At the LDA level, As₂OS₂ in P1 shows a calculated maximum bandgap in the neighbourhood of the Fermi energy of 0.875 eV and a calculated energy of the lowest unoccupied state relative to the highest occupied state of 0.875 eV.
At the MS2 level, Be4FeSi in F-43m shows a calculated maximum bandgap in the neighbourhood of the Fermi energy of 0.700 eV and a calculated energy of the lowest unoccupied state relative to the highest occupied state of 0.700 eV.